Calculated properties

crystal & symmetry & case & method & remark & result \\
\hline
acetic acid adsorbed on bare amorphous HfO2 & - & coverage 0.84 per nm², intact & r²SCAN+rVV10 & not checked against measurements; one small patch, and a learned potential made the glass; at best metastable, as a reacted form is lower in r2SCAN+rVV10 & ΔE_ads (negative means binding) -1.99 eV \\
beta-Ga2O3 & C2/m & Be on Ga's site next to interstitial H, charge +1, spin 1/2, on the Ga site with 4 O at a mean 1.84 Å, about C1 symmetry, nucleus: Ga with 4 O at 1.83 to 1.87 Å, 3.23 Å from the atom with the most spin & DD-PBE0 on HSE06 geometries & - & nuclear quadrupole coupling constant (NQCC) of gallium-69 21.0 MHz; Voronoi atomic spin population ρ -0.003 electrons \\
CuI(110) facet & - & reaction Cu(PMe3)* + I* → Cu vacancy + CuI(PMe3)(g) at a top Cu atom (originally bonded to 3 I), 1.52 nm² slab cell & r²SCAN+rVV10 & not checked against measurements; includes a rearrangement of the surface; the vacancy's form may be peculiar to r2SCAN+rVV10 & desorption energy of the volatile etch product 2.66 eV \\
interstitial H near the a-La₂O₃/a-SiO₂ interface & - & distance to interface 1 = 4.0 Å, in a-La₂O₃, CN(O) = 1 at q = +2, CN(La) = 2 at q = -1 & r2SCAN meta-GGA & one site in one model; the H stays a proton, with its electrons on the stack's own atoms; a charge may be bound only by the small cell; its depth differs with its charge; the same calculation in HSE06 missed its lab check & effective electron correlation energy, U_eff, of the defect in charge state 0 -1.78 eV \\